Calculated properties

[r2SCAN] monoclinic Pt5Ge (C2/m, monoclinic), nitrogen at an interstitial site (N_i): binding energy of an extra nitrogen atom to the host lattice = -2.10 eV, relaxation volume of one N interstitial = 11.0 Å3, N-induced change in net cell magnetic moment (one atom added) = 0.00 μ_B
[r2SCAN] monoclinic Ti4Ta2C5 (C2/m, monoclinic), nitrogen at an interstitial site (N_i): binding energy of an extra nitrogen atom to the host lattice = 2.79 eV, relaxation volume of one N interstitial = -2.0 Å3, N-induced change in net cell magnetic moment (one atom added) = 0.00 μ_B
[r2SCAN] tetragonal TiVCu (P4/nmm, tetragonal), nitrogen at an interstitial site (N_i): binding energy of an extra nitrogen atom to the host lattice = 3.37 eV, relaxation volume of one N interstitial = 4.2 Å3, N-induced change in net cell magnetic moment (one atom added) = 0.00 μ_B
[r2SCAN] monoclinic Zr5O2N (C2/c, monoclinic), nitrogen self-interstitial (N_i): binding energy of an extra nitrogen atom to the host lattice = 3.19 eV, relaxation volume of one N interstitial = 1.0 Å3, N-induced change in net cell magnetic moment (one atom added) = 0.00 μ_B
[r2SCAN+rVV10] rhombohedral HgCdTe2 (R3m, rhombohedral), nitrogen at an interstitial site (N_i): binding energy of an extra nitrogen atom to the host lattice = -3.56 eV, relaxation volume of one N interstitial = 16.6 Å3, N-induced change in net cell magnetic moment (one atom added) = 1.07 μ_B
[r2SCAN] BaMg8Al4 (I4/mmm), interstitial N: binding energy of an extra nitrogen atom to the host lattice = 1.50 eV, relaxation volume of one N interstitial = 0.7 Å3, N-induced change in net cell magnetic moment (one atom added) = 0.00 μ_B
[r2SCAN] orthorhombic Fe6GaB2 (Immm, orthorhombic), nitrogen at an interstitial site (N_i): binding energy of an extra nitrogen atom to the host lattice = -0.74 eV, relaxation volume of one N interstitial = 7.0 Å3, N-induced change in net cell magnetic moment (one atom added) = -0.47 μ_B
[r2SCAN] tetragonal TbTi2Ga4 (I4/mmm, tetragonal), nitrogen at an interstitial site (N_i) (remark: 4f moments left out): binding energy of an extra nitrogen atom to the host lattice = 0.93 eV, relaxation volume of one N interstitial = 1.2 Å3, N-induced change in net cell magnetic moment (one atom added) = 0.00 μ_B
[r2SCAN] orthorhombic Hf3GaC (Cmcm, orthorhombic), nitrogen at an interstitial site (N_i): binding energy of an extra nitrogen atom to the host lattice = 1.92 eV, relaxation volume of one N interstitial = 7.2 Å3, N-induced change in net cell magnetic moment (one atom added) = 0.00 μ_B
[r2SCAN] tetragonal Mg2ZrCu (P4/mmm, tetragonal), nitrogen at an interstitial site (N_i): binding energy of an extra nitrogen atom to the host lattice = 3.20 eV, relaxation volume of one N interstitial = 2.1 Å3, N-induced change in net cell magnetic moment (one atom added) = 2.02 μ_B
[r2SCAN] NbNi2Al5 (I4/mmm), interstitial N: binding energy of an extra nitrogen atom to the host lattice = 0.06 eV, relaxation volume of one N interstitial = 4.4 Å3, N-induced change in net cell magnetic moment (one atom added) = 0.00 μ_B
[r2SCAN] cubic Ta3Al2C (P4132, cubic), nitrogen at an interstitial site (N_i): binding energy of an extra nitrogen atom to the host lattice = -0.59 eV, relaxation volume of one N interstitial = 6.9 Å3, N-induced change in net cell magnetic moment (one atom added) = 0.00 μ_B
[r2SCAN] Pt3Ag2 (R-3m), interstitial N: binding energy of an extra nitrogen atom to the host lattice = -1.59 eV, relaxation volume of one N interstitial = 12.3 Å3, N-induced change in net cell magnetic moment (one atom added) = 0.00 μ_B
[r2SCAN] Gd2TiO5 (Pnma), interstitial N (remark: with one O atom pushed out of its site): binding energy of an extra nitrogen atom to the host lattice = -3.52 eV, relaxation volume of one N interstitial = 6.1 Å3
[r2SCAN+rVV10] rhombohedral Mg2TeSe (R3m, rhombohedral), nitrogen at an interstitial site (N_i): binding energy of an extra nitrogen atom to the host lattice = -2.43 eV, relaxation volume of one N interstitial = -12.3 Å3, N-induced change in net cell magnetic moment (one atom added) = 1 μ_B
[r2SCAN] hexagonal GaZr4N3 (P63/mmc, hexagonal), nitrogen self-interstitial (N_i): binding energy of an extra nitrogen atom to the host lattice = 0.66 eV, relaxation volume of one N interstitial = 3.9 Å3, N-induced change in net cell magnetic moment (one atom added) = 0.00 μ_B
[r2SCAN] orthorhombic MnFe2Sn3 (Cmmm, orthorhombic), nitrogen at an interstitial site (N_i): binding energy of an extra nitrogen atom to the host lattice = -1.71 eV, relaxation volume of one N interstitial = 29.6 Å3, N-induced change in net cell magnetic moment (one atom added) = 1.99 μ_B
[r2SCAN] orthorhombic Mg2Ag5Sn (Pbam, orthorhombic), nitrogen at an interstitial site (N_i): binding energy of an extra nitrogen atom to the host lattice = -1.03 eV, relaxation volume of one N interstitial = 8.4 Å3, N-induced change in net cell magnetic moment (one atom added) = 0.00 μ_B
[r2SCAN] tetragonal ScMgAl2 (P4/mmm, tetragonal), nitrogen at an interstitial site (N_i): binding energy of an extra nitrogen atom to the host lattice = 1.90 eV, relaxation volume of one N interstitial = 2.7 Å3, N-induced change in net cell magnetic moment (one atom added) = 0.00 μ_B
[r2SCAN] Hf2InN (P63/mmc), interstitial N: binding energy of an extra nitrogen atom to the host lattice = 0.52 eV, relaxation volume of one N interstitial = 11.9 Å3, N-induced change in net cell magnetic moment (one atom added) = 0.00 μ_B
[r2SCAN] orthorhombic Ca2NiPtP2 (Pmc21, orthorhombic), nitrogen at an interstitial site (N_i): binding energy of an extra nitrogen atom to the host lattice = -0.77 eV, relaxation volume of one N interstitial = 10.4 Å3, N-induced change in net cell magnetic moment (one atom added) = 0.00 μ_B
[r2SCAN] orthorhombic Ti4GeSi7 (I212121, orthorhombic), nitrogen at an interstitial site (N_i): binding energy of an extra nitrogen atom to the host lattice = -0.38 eV, relaxation volume of one N interstitial = 8.0 Å3, N-induced change in net cell magnetic moment (one atom added) = 0.00 μ_B
[r2SCAN] monoclinic Zr5N6 (C2/m, monoclinic), nitrogen self-interstitial (N_i): binding energy of an extra nitrogen atom to the host lattice = -2.33 eV, relaxation volume of one N interstitial = 6.7 Å3, N-induced change in net cell magnetic moment (one atom added) = 0.00 μ_B
[r2SCAN] orthorhombic Fe5Co (Cmmm, orthorhombic), nitrogen at an interstitial site (N_i): binding energy of an extra nitrogen atom to the host lattice = -0.04 eV, relaxation volume of one N interstitial = 7.8 Å3, N-induced change in net cell magnetic moment (one atom added) = -0.93 μ_B